Calculations on the reaction N-H* + Ru(EtCp)2 → N-Ru(EtCp)* + EtCpH (Ru(EtCp)2 = bis(ethylcyclopentadienyl)ruthenium) at a full inhibitor layer of hexafluoroacetylacetone (enol) (bound by Hhfac + NH2* → C5HO2F6* + NH3; 1.7 per nm²), less one molecule per cell, on non-crystalline Si3N4 with 4.3 surface NH2 and 4.3 surface NH per square nanometer (10 Pa gas pressure, 1.16 nm² cell) with transition-state theory on HSE06-D3(BJ)//r²SCAN+rVV10 (remark: not checked against measurements; its edge-sharing tetrahedra may be unusually reactive; one patch of a glass that a learned potential made; the slab has a lower form; with estimated vibrations) yield a log10(net TOF / s⁻¹) at 150 °C, without competing reactions of -19.6, a log10(net TOF / s⁻¹) at 250 °C, without competing reactions of -16.0 and a log10(net TOF / s⁻¹) at 350 °C, without competing reactions of -13.6.
With RPBE//r²SCAN+rVV10, we obtain for the reaction N-H* + HfCl4 → N-HfCl3* + HCl (first ligand exchange) on α-cristobalite SiO2(101) with 4.9 × 10¹⁴ NH2 groups per cm² (slab model with a 1.63 nm² lateral cell) (remark: not checked against measurements; the surface is metastable, as it has a lower form) an adsorption energy prior to reaction, negative for binding of -0.05 eV, a reaction energy from separated reactants to separated products of 0.77 eV, a reaction energy ΔE, separated reactants → adsorbed products (before desorption) of 0.91 eV and an E_des of the gaseous product of -0.14 eV.
Calculations on the etch step *RuF3 + *F → RuF4(g) (the Ru is an adatom, and takes F from the terrace) on Ru(0001) with 8.9 F per nm² on its terrace (1.01 nm² cell) with rev-vdW-DF2//r²SCAN+rVV10 (remark: not checked against measurements; the open-shell product is less sure; the path was followed in a higher electronic state) yield a desorption energy (E_des) of the gas-phase product of 3.06 eV.
With LAK ΔSCF on r²SCAN geometries, we obtain for an In atom (neighbours O at 2.03, 2.04, 2.10, 2.22 and 2.53 Å; nearest metal Zn at 3.04 Å; 2.27 Å from the defect) at an O vacancy (charge +2; the missing O was bonded to 2 In and 2 Zn; nearest metals Zn at 1.8 Å, In at 2.3 Å, Zn at 2.9 Å, In at 2.9 Å and Zn at 3.2 Å) in amorphous In-Ga-Zn oxide (In:Ga:Zn = 2:1:2) (remark: not checked against measurements; a learned potential made the glass; without the cell's charged background, about 0.2 eV higher per unit of positive charge) an In 3d chemical shift in binding energy, referenced to the average of all In sites in the defect-free film of 0.13 eV.
Calculations on SrPtGe3 (I4mm) (r2SCAN structure) with r²SCAN + SOC + Boltzmann transport with a constant mean free path (remark: not checked against measurements) yield an orbital magnetoresistance with the field perpendicular to the current (three-axis average, field × mean free path = 100 T nm) of 1.5 %, an orbital magnetoresistance with the field perpendicular to the current (three-axis average, field × mean free path = 1000 T nm) of 38 %, a longitudinal orbital MR ratio [ρ(B) − ρ(0)]/ρ(0) at Bℓ = 100 T nm, three-axis mean of 0.69 % and a longitudinal orbital MR ratio [ρ(B) − ρ(0)]/ρ(0) at Bℓ = 1000 T nm, three-axis mean of 13 %.
With DD-RSH-CAM, we obtain for Sc on Al's site in CuAu-ordered GaAlAs2 (P-4m2) (an ordered alloy) a shortest Sc–As bond length, q = 0 of 2.60 angstrom and a distance of the Sc atom from the lattice site, charge 0 of 0.02 angstrom.
Calculations on the reaction C3H9OSi* + H2 → C3H10OSi + H* at a full inhibitor layer of chlorotrimethylsilane (bound by SiMe3Cl + H* → SiC3H9* + HCl; 2.7 per nm²) on a-Al2O3 with an OH site density of 7.2 sites/nm² (10 Pa gas pressure, 1.11 nm² cell) with transition-state theory on rev-vdW-DF2//r²SCAN+rVV10 (remark: r2SCAN+rVV10 missed its lab check on layers' densities and losses; one patch of a glass that a learned potential made; other bonds change too; the slab has a lower form) yield a decadic logarithm of the reverse reaction rate constant, k in s⁻¹, at 250 °C of 7.9, an Arrhenius activation energy for product desorption into the gas phase at 250 °C of 0.96 eV and a log10 of the desorption rate constant of the gaseous product in s⁻¹ at 250 °C of 9.1.
Calculations on the gas-phase reaction SiCl(CH3)3 + Si(NH2)(OSiH3)3 → Si(CH3)3(NH2) + SiCl(OSiH3)3 (second reactant: a molecular model of an amino group on oxide; surface modeled: silicon oxynitride) with PW6B95-D3(BJ)//ωB97X-D3(BJ) (remark: not checked against measurements) yield a TS enthalpy at 298 K relative to separated reactants (singlet pathway, step 2 of 2) of 29.9 kJ mol⁻¹.
Calculations on polar orthorhombic (Pca21) Hf0.5Zr0.5O2 with Ca on 3.12% of the cation sites and compensating vacancies on 1.56% of the O sites ((001) film at 0% biaxial strain, one quasi-random Zr16Hf15CaO63 cell) with DFT (PBEsol) (remark: not checked against measurements) yield a lattice parameter a of 5.245 angstrom, a unit-cell parameter b of 5.039 angstrom and a lattice constant c of 5.076 angstrom.
Calculations on a ferroelectric o-phase (Pca21) HfO2 (001) layer between two grounded Rh (111) contacts (8 cation planes thick, fcc Rh strained to fit the film, abrupt single-domain model, polarization counted from cubic fluorite, at the interface that the polarization points away from) with r²SCAN+rVV10 (remark: not checked against measurements; the electrode is strained by up to 5.8%) yield a density of atomic contacts across the interface between film-side O and electrode-side Rh of 12.7 per nm², a min. contact length (film O to electrode Rh) of 2.01 angstrom, an average length of interfacial contacts between O atoms of the film and Rh atoms of the electrode of 2.09 angstrom, a density of atomic contacts across the interface between film-side Hf and electrode-side Rh of 22.9 per nm², a min. contact length (film Hf to electrode Rh) of 2.89 angstrom and an average length of interfacial contacts between Hf atoms of the film and Rh atoms of the electrode of 3.46 angstrom.
Calculations on the elementary step TaBr5* + SiH3* → TaBr4* + SiH3Br* on Si-terminated TaSi2(10-12) with harmonic transition-state theory on RPBE//rev-vdW-DF2 (remark: a lower path, on which other bonds change too, may exist; the barrier may be far too high, as the path may not begin at the reactant's lowest pose; only an estimate, as no saddle converged) yield a log10 of the forward rate constant in s⁻¹ at 200 °C, per site at unit coverages of -2.7, a log10 of the forward rate constant in s⁻¹ at 300 °C, per site at unit coverages of 0.0, a log10 of the forward rate constant in s⁻¹ at 400 °C, per site at unit coverages of 2.0 and a log10 of the reverse rate coefficient in s⁻¹ per surface site at 300 °C, for unit coverages of the reacting species of -1.9.
With ωB97M-V//ωB97X-D3(BJ), we obtain for the gas-phase dissociation SnMe2I⁻ → SnMeI⁻ + CH3 (remark: not checked against measurements) a dissociation energy at 0 K of 2.49 eV.
Calculations on gaseous AlH2(hmds)⁻ (doublet, anion of: (bis(trimethylsilyl)amido)dihydridoaluminium) with ωB97X-D3(BJ) yield a zero-point energy correction of 6.601 eV.
Calculations on the gas-phase ion-pair formation e⁻ + AlH2Me → AlHMe⁺ + H⁻ + e⁻ with B2GP-PLYP-D3(BJ)//ωB97X-D3(BJ) (remark: not checked against measurements) yield a thermochemical threshold E_th(0 K) of 9.57 eV.
Calculations on the tetragonal polymorph of Hf0.5Zr0.5O2 (P42/nmc) (polar-phase (001) in-plane lattice, ε_∥ = -3%, this phase in its lowest-energy epitaxial orientation, single quasirandom Hf16Zr16O64 supercell) with HSE06 on r²SCAN+rVV10 geometries (remark: the same calculation in r2SCAN+rVV10 missed its lab check) yield an energy difference from the polar Pca2_1 film, E − E_film(Pca2_1) of 12.5 meV per formula unit.
Calculations on oxygen vacancy (V_O) close to the interface between amorphous Al2O3 and amorphous In3GaZn2O8 (1.3 Å into the amorphous In3GaZn2O8 from interface 1, total charge 0, reaction: the O vacancy + H2 → 2 H on its cations) with DFT (r2SCAN) (remark: one path at one site in one model; only H's modes are counted, with one too many at the saddle; not checked against measurements) yield a zero-point energy correction to the forward activation energy, with hydrogen of -0.049 eV, a change in forward barrier height due to zero-point energy, deuterated of -0.035 eV, a ΔZPE of the reverse barrier with hydrogen of -0.047 eV, a ΔE_ZPE,rev (D) of -0.034 eV, a change in reaction energy due to zero-point energy, for hydrogen of -0.002 eV and a ΔE_ZPE (reaction, D) of -0.001 eV.